Simulation summary

At the r2SCAN meta-GGA level, Li2ThN2 (space group P-3m1) shows a Voigt–Reuss–Hill shear modulus of 65.00 GPa, a Young's modulus E in the Hill approximation of 165.1 GPa, an elastic stiffness c11 of 241.8 GPa, an elastic stiffness c12 of 79.67 GPa and an elastic stiffness c13 of 63.74 GPa.

At the PET-OMAD-S (machine-learned potential) level, Sc5GaAs6 (space group P4/mmm) shows a Voigt–Reuss–Hill shear modulus of 42.40 GPa, a Young's modulus E in the Hill approximation of 108.8 GPa, an elastic stiffness c11 of 149.5 GPa, an elastic stiffness c12 of 83.61 GPa, an elastic stiffness c13 of 29.73 GPa and an elastic stiffness c33 of 170.5 GPa.

According to MACE-MPA-0 (machine-learned potential), NbPd (space group P2/m) has a Voigt–Reuss–Hill shear modulus of 55.24 GPa, a Young's modulus E in the Hill approximation of 150.4 GPa, an isotropic Poisson ratio (VRH) of 0.361, an aggregate compressional wave velocity VP of 5.013 km/s, a transverse sound velocity vt of the polycrystalline aggregate of 2.336 km/s and a Debye temperature derived from elastic moduli of 308.6 K.

At the EAM (force field) level, PtAl5 (space group P-3m1) (remark: doubtful: it relaxed to a cell whose proportions differ from the given one's by over 8%) shows a Voigt–Reuss–Hill shear modulus of 36.12 GPa, a Young's modulus E in the Hill approximation of 95.95 GPa, an elastic stiffness c11 of 172.2 GPa, an elastic stiffness c12 of 86.62 GPa, an elastic stiffness c13 of 65.00 GPa and an elastic stiffness c33 of 102.1 GPa.

According to MACE-MPA-0 (machine-learned potential), MgMnF6 (space group P312) has a Voigt–Reuss–Hill shear modulus of 36.49 GPa, a Young's modulus E in the Hill approximation of 89.07 GPa, an elastic stiffness c11 of 87.13 GPa, an elastic stiffness c12 of 30.09 GPa, an elastic stiffness c13 of 32.72 GPa and an elastic stiffness c33 of 117.6 GPa.

At the SevenNet-0 (machine-learned potential) level, La2Pd4Al3Si (space group P-4m2) (on the lattice of La2Pd4Ga3Si) shows a Voigt–Reuss–Hill shear modulus of 15.05 GPa, a Young's modulus E in the Hill approximation of 42.93 GPa, an elastic stiffness c11 of 120.5 GPa, an elastic stiffness c12 of 72.57 GPa, an elastic stiffness c13 of 91.64 GPa and an elastic stiffness c33 of 123.6 GPa.

At the PET-OMat-S (machine-learned potential) level, RbTlZn2Sb2 (space group P-3m1) shows a Voigt–Reuss–Hill shear modulus of 15.68 GPa, a Young's modulus E in the Hill approximation of 38.32 GPa, an elastic stiffness c11 of 66.07 GPa, an elastic stiffness c12 of 18.99 GPa, an elastic stiffness c13 of 9.88 GPa and an elastic stiffness c33 of 24.48 GPa.

According to EAM (force field), Ti4FeNi3 (space group P4/mmm) has a Voigt–Reuss–Hill shear modulus of 46.37 GPa, a Young's modulus E in the Hill approximation of 124.6 GPa, an elastic stiffness c11 of 153.1 GPa, an elastic stiffness c12 of 121.8 GPa, an elastic stiffness c13 of 122.1 GPa and an elastic stiffness c33 of 152.9 GPa.

According to MACE-MPA-0 (machine-learned potential), Ni2Au3CuSn6 (space group P-31m) has a Voigt–Reuss–Hill shear modulus of 29.84 GPa, a Young's modulus E in the Hill approximation of 79.89 GPa, an elastic stiffness c11 of 114.7 GPa, an elastic stiffness c12 of 68.81 GPa, an elastic stiffness c13 of 55.63 GPa and an elastic stiffness c33 of 155.3 GPa.

According to MACE-MPA-0 (machine-learned potential), CoNi2Cu3Sn6 (space group P3m1) has a Voigt–Reuss–Hill shear modulus of 35.17 GPa, a Young's modulus E in the Hill approximation of 93.32 GPa, an elastic stiffness c11 of 128.1 GPa, an elastic stiffness c12 of 80.94 GPa, an elastic stiffness c13 of 60.96 GPa and an elastic stiffness c33 of 146.1 GPa.

According to DFT (PBEsol), YScCu2O4 (space group P-3m1) has a Voigt–Reuss–Hill shear modulus of 37.96 GPa, a Young's modulus E in the Hill approximation of 104.2 GPa, an elastic stiffness c11 of 193.7 GPa, an elastic stiffness c12 of 72.62 GPa and an elastic stiffness c13 of 102.5 GPa.

According to MACE-MPA-0 (machine-learned potential), V4W3 (space group R-3m) has a Voigt–Reuss–Hill shear modulus of 73.17 GPa, a Young's modulus E in the Hill approximation of 201.4 GPa, an elastic stiffness c11 of 359.0 GPa, an elastic stiffness c12 of 212.9 GPa, an elastic stiffness c13 of 234.0 GPa and an elastic stiffness c33 of 364.4 GPa.